Calculated properties

| Crystal | Space group | Case | Method | Remark | Result |
|---|---|---|---|---|---|
| Cu2O(100) with bridging OH at an areal density of 5.6/nm², standing in for copper's native oxide | - | reaction O-H* + Ru(dmpd)2 → O-Ru(dmpd)* + Hdmpd (Ru(dmpd)2 = bis(2,4-dimethylpentadienyl)ruthenium), 1.43 nm² surface unit cell | r²SCAN+rVV10 | not checked against measurements | reaction energy to the adsorbed products, relative to the separated reactants -0.56 eV; energy of the separated products relative to the separated reactants 0.52 eV; product desorption energy 1.07 eV |
| clean Ge(111)-2×2 with adatoms | - | reaction SiH2Cl2(g) → SiHCl2* + H* (dissociative adsorption; SiHCl2 goes to the Ge rest atom and H to the Ge adatom) at an adatom and the nearest rest atom (bare Ge and bare Ge), 1.66 nm² cell | HSE06-D3(BJ)//r²SCAN+rVV10 | not checked against measurements | adsorption energy before reaction (negative if bound) -0.56 eV; energy of reaction, from isolated reactants to product -0.48 eV; reaction energy at the most stable site found, from separated reactants to product -1.12 eV |
| stannite-type Cu2HgSnTe4 | - | r2SCAN-relaxed structure | r²SCAN + SOC + Boltzmann transport with a constant mean free path | not checked against measurements; without dispersion, so weakly bound layers or chains may lie too far apart; its Fermi surface is small, so slight doping could change this greatly; it has a gap, or nearly one, in some functional, so may be no metal | three-axis average of the transverse orbital MR at a field-mean free path product of 100 T nm 4.1 %; three-axis average of the transverse orbital MR at a field-mean free path product of 1000 T nm 220 %; longitudinal orbital MR (three-axis average, field × mean free path = 100 T nm) 0.25 %; longitudinal orbital MR (three-axis average, field × mean free path = 1000 T nm) 2.8 % |
| isolated neutral Li–Ba atom pair | - | lowest electronic state found, interaction energy divided by the bare nuclear Coulomb repulsion | scalar-relativistic r²SCAN | not checked against measurements | screening function at an interatomic distance of 0.8 Å 0.0325; screening function at an interatomic distance of 0.9 Å 0.0248; screening function at an interatomic distance of 1 Å 0.0193; screening function at an interatomic distance of 1.1 Å 0.0151; screening function at an interatomic distance of 1.2 Å 0.0117; screening function at an interatomic distance of 1.3 Å 0.00898 |
| gaseous cyclo[C(CH2CH3)(SiH3)CHCHCHCH] | - | N2 bath gas at 100 Pa, reactant at 10 Pa | unimolecular rate theory on PBE0-D3(BJ) | the same calculation in ωB97M-V missed its lab check on main-group rates; faster routes may be missing | log₁₀ k_uni,tot (s⁻¹), upper bound for one-step decomposition at T = 100 °C -17.8; log₁₀ k_uni,tot (s⁻¹), upper bound for one-step decomposition at T = 200 °C -9.9; log₁₀ k_uni,tot (s⁻¹), upper bound for one-step decomposition at T = 300 °C -4.7; log₁₀ k_uni,tot (s⁻¹), upper bound for one-step decomposition at T = 400 °C -1.0; lower bound on the temperature at which the total one-step unimolecular decomposition rate reaches 0.01 s⁻¹ 370 °C |
| amorphous Ga-Zn oxide (Ga:Zn = 2:1) | - | O atom (bonded to 2 Ga and 1 Zn; 2.42 Å from the defect) at an O vacancy holding one H (charge -1; as H on metal; the missing O was bonded to 2 Ga and 1 Zn; nearest metals Ga at 1.3 Å, Ga at 2.0 Å, Zn at 2.1 Å, Ga at 3.1 Å and Ga at 3.3 Å) | HSE06 on r²SCAN geometries | such values missed their lab check; a learned potential made the glass; metals trap two of the electrons, and in HSE06 such forms are almost never as stable as charge +1 | ¹⁷O QCC (C_Q) 4.42 MHz |
| monoclinic (P21/c) HfO2 with Gd on 6.25% of the cation sites and compensating vacancies on 1.56% of the O sites | - | clamped to the polar phase's (001) plane at 0% biaxial strain, in its own lowest orientation, one quasi-random Hf30Gd2O63 cell | r²SCAN+rVV10 | not checked against measurements | mean static dielectric constant at fixed strain 17.1; clamped out-of-plane static dielectric constant with the long axis normal to the film and the 2-fold axis in-plane 14.7; one third of the trace of the optical dielectric tensor 4.54; minimum principal value of the static relative permittivity tensor at fixed strain 14.3; middle principal static relative permittivity at fixed strain 18.2; largest principal static dielectric constant at fixed strain 18.7 |
| t-phase Hf0.5Zr0.5O2 (space group P42/nmc) with 9.38 cation% Ce | - | cell and ions relaxed to zero stress, single Zr15Hf14Ce3O64 SQS cell | r²SCAN+rVV10 | - | effective coordination of O atoms 3.4; average first-shell bond length of O 2.165 Å |
| the reaction SiH3OC(CH3)(CHC(CH3)(O))* → SiH2OC(CH3)(CHC(CH3)(O))* + H* on Cu(111) | - | - | RPBE//rev-vdW-DF2 | it probably has a faster way to split | E_TS relative to the gas-phase reactant 0.93 eV |
| dissociative (e,2e) reaction of gas-phase RhF2Cl leading to neutral RhFCl and the F⁺ ion | - | - | PBE0-D3(BJ)//ωB97X-D3(BJ) | not checked against measurements | thermochemical threshold at 0 K 20.30 eV |
| monoclinic HfO2 | P21/c | point defect Li_Hf, charge -2, spin 1/2, about C1 symmetry, nucleus: O with 1 Li at 1.93 Å and 2 Hf at 1.95 to 2.02 Å, 2.81 Å from the atom with the most spin | hybrid DFT (HSE06) | this charge is never the stable one | spin-up minus spin-down p occupation in the atom's PAW sphere 0.014 electrons |
| hydroxylated monoclinic ZrO2(-111), with 4.5 bridging OH per nm² | - | reaction O-H* + HfCl4 → O-HfCl3* + HCl at a full inhibitor layer of butylphosphonic acid (bound by BuPO3H2 + OH* → PC4H10O3* + H2O; 4.5 per nm²), 1.33 nm² cell, gas at 10 Pa | transition-state theory on HSE06-D3(BJ)//r²SCAN+rVV10 | not checked against measurements; from a constrained structure, not a true saddle; the final products' energy is unknown; the reference layer relaxed to a lower form; with estimated vibrations | log10 of the net rate per site in s⁻¹ at 150 °C, ignoring competing reactions -43.8; log10 of the net rate per site in s⁻¹ at 250 °C, ignoring competing reactions -33.1; log10 of the net rate per site in s⁻¹ at 350 °C, ignoring competing reactions -27.3 |
| ScF3(100) slab at its fivefold-coordinated site | - | reaction Sc(NMe2)* + 2 F* → Sc vacancy + ScF2(NMe2)(g) at a top Sc atom (originally bonded to 5 F), surface unit cell of 1.62 nm² | HSE06-D3(BJ)//r²SCAN+rVV10 | not checked against measurements; a state may be metastable; the vacancy's form may be peculiar to r2SCAN+rVV10 | E_des(etch product) 5.84 eV |
| AlMe2Cl adsorbed on bare hexagonal La2O3(0001) | - | adsorbed without dissociation, 0.83/nm² | RPA+rSE@PBEsol//r²SCAN+rVV10 | not checked against measurements; counts from the monomer, though the vapour can be largely dimers | adsorption energy E_ads (negative = exothermic) -2.66 eV |
| rhombohedral ordered PbZr0.5Ti0.5O3 | R3m | point defect F_i | hybrid DFT (HSE06) | the guest may have taken a host atom's site | distance between F and its nearest neighbor Ti in the +1 charge state 2.08 Å |
| the gas-phase dissociative ionization e⁻ + RhBr(CO)3 → Rh(CO)3⁺ + Br + 2 e⁻ | - | - | PBE0-D3(BJ)//ωB97X-D3(BJ) | not checked against measurements | thermochemical threshold at 0 K 10.70 eV |
| perovskite SrTiO3:Sn (4 Sn_Ti per 8 f.u.) | - | one stress-free quasi-random supercell, space group: P1, pseudocubic axes: a ≤ b ≤ c, single domain, temperature: 0 K, strain: fixed | DFT-LDA | the same calculation in r2SCAN+rVV10 missed its lab check; the cell is polar, so this may be a frozen ferroelectric's response; omits the quantum motion that keeps real SrTiO3 non-polar | ε_r along a between E = −1 and +1 MV/cm 70.5; P(1 MV/cm) − P(0) along a in the stiffer sense 5.29 μC/cm2; dielectric energy density under 1 MV/cm applied in the less polarizable sense along a 2.22 J/cm³; induced polarization P_ind (1 MV/cm, E ∥ a, softer sense) 7.01 μC/cm2; a-axis stored energy density U at 1 MV/cm for the softer polarity 2.76 J/cm³ |
| a-Ga-Zn-O (cation ratio Ga:Zn = 1:5) | - | O atom (bonded to 4 Zn; 3.91 Å from the defect) at interstitial H (charge +1; as a hydroxyl; nearest metals Zn at 2.4 Å, Zn at 2.5 Å, Zn at 2.5 Å, Zn at 2.6 Å and Zn at 2.6 Å) | LAK on r²SCAN geometries | such values missed their lab check; a learned potential made the glass | ¹⁷O QCC (C_Q) -2.43 MHz |
| cubic NTi | Fm-3m | - | DFT (r2SCAN) | not checked against measurements | ballistic conductance per cross-sectional area of the bulk crystal for [110] transport at 300 K 1.26 ×10¹⁵ S/m² |
| hexagonal GaN | - | point defect B_Ga, charge +1, spin 1/2, about C3v symmetry, nucleus: Ga with 4 N at 1.93 to 2.05 Å, 5.2 Å from the atom with the most spin, mean of 3 alike | PBEsol on HSE06 geometries | the isotropic part lacks core polarization | isotropic hf interaction constant a of ⁶⁹Ga -10.4 MHz; b(⁶⁹Ga) (axial hf term, A∥ = a + 2b) 1.10 MHz |
| interstitial H in amorphous In-Ga-Zn oxide (In:Ga:Zn = 2:2:1) | - | 168-atom sample no. 5 | hybrid DFT (HSE06) | a learned potential made the glass; not checked against measurements; the RPA puts such levels lower in energy; the trap may ionise in a larger cell | energy of the conduction band minimum relative to the (+1/-1) transition level, between each charge state's most favourable site -0.80 eV |
| amorphous InGaZnO4 quenched at 3 K/ps | - | O atom (bonded to 1 In and 3 Zn; 3.36 Å from the defect) at an O vacancy (charge 0; the missing O was bonded to 1 Ga and 3 Zn; nearest metals Ga at 1.6 Å, Zn at 1.8 Å, Zn at 1.8 Å, Zn at 3.1 Å and Ga at 3.4 Å) | LAK on r²SCAN geometries | such values missed their lab check; a learned potential made the glass | ¹⁷O QCC (C_Q) 2.90 MHz |
| rearranged form of bare β-Si3N4(0001) | - | recoil ejection of N from the surface, kick 50° from the outward normal at a random open azimuth to the N atom, which has 2 N-Si bonds to the surface and is outermost, 1.50 nm² cell at 0 K | RPBE on r²SCAN geometries | not checked against measurements | frozen-geometry removal energy E_rem of neutral N 7.21 eV |
| gas-phase dissociation HfF4(SMe2) → HfF4 + Me2S | - | - | ωB97M-V//ωB97X-D3(BJ) | not checked against measurements | D_0 0.77 eV |
| polar orthorhombic (Pca21) ZrO2 with Se on 6.25% of the anion sites | - | Zr32O60Se4 periodic cell, no epitaxial constraint, relaxed lattice | DFT (PBEsol) | not checked against measurements | lattice parameter a 5.332 Å; lattice parameter b 5.123 Å; c-axis lattice constant 5.163 Å |
| 5-layer stack of BN in Ab Bc Ca Ac Ba stacking | - | stacking listed bottom to top, anions in uppercase | rev-vdW-DF2 | not checked against measurements | energy of the valence band top measured from the vacuum level above -5.897 eV; conduction band minimum relative to the top vacuum level -1.946 eV |
| the gas-phase ion-pair formation e⁻ + GaBr3(PMe3) → GaBr2(PMe3)⁺ + Br⁻ + e⁻ | - | - | ωB97M-V//ωB97X-D3(BJ) | not checked against measurements | thermochemical threshold at 0 K 6.49 eV |
| zinc-blende SiGe | F-43m | Pt on Si's site, an ordered alloy, in its lowest form at each charge | DD-r²SCAN | not checked against measurements | trace of the relaxation volume tensor for q = +1, E_F at the VBM 1.5 Å^3; relaxation volume for q = +1, E_F at the CBM -1.1 Å^3; min. slope of formation energy vs. (001) biaxial tensile strain across orientational variants of the defect, q = +1, E_F = VBM -51 meV/%; max. slope of formation energy vs. (001) biaxial tensile strain across orientational variants of the defect, q = +1, E_F = VBM 9 meV/%; lowest slope of formation energy vs. tensile strain among defect orientations, uniaxial stress along [110], charge +1, Fermi level at the valence band maximum -69 meV/%; formation energy change per unit tensile strain under [110] uniaxial stress, highest value over orientations, q = +1, E_F at the valence band maximum 20 meV/% |
| vacancy-compensated ZrO2:Sr (space group P42/nmc, 6.25 at.% Sr on a cation basis, 3.12% of O sites empty, dopants successively filling neighboring cation planes ⊥ b of the polar phase) | - | Zr30Sr2O62 periodic cell, no epitaxial constraint, relaxed lattice | r²SCAN+rVV10 | - | density (ρ) 5.969 g cm⁻³; ω_eff of the polar phonons 250 cm^-1 |
| Mn substituting for W in free-standing monolayer 2H-WSe2 | - | - | r²SCAN+rVV10 | not checked against measurements | formation energy when neutral (from α-Mn and bcc W) 1.37 eV |
| gas-phase dissociative ionization e⁻ + SnMe3(OMe) → SnMe2(OMe) + CH3⁺ + 2 e⁻ | - | - | r²SCAN-D4//ωB97X-D3(BJ) | not checked against measurements | thermochemical threshold at 0 K 12.76 eV |
| (101) surface of α-cristobalite SiO2 with 4.9 Si–H bonds per nm² | - | reaction Si-H* + SiMe3(NMe2) → Si-NMe2* + SiHMe3 (SiMe3(NMe2) = (dimethylamino)trimethylsilane), 1.63 nm² surface unit cell | rev-vdW-DF2//r²SCAN+rVV10 | not checked against measurements | reaction energy to the adsorbed products, relative to the separated reactants -0.56 eV; energy of the separated products relative to the separated reactants -0.26 eV; product desorption energy 0.30 eV |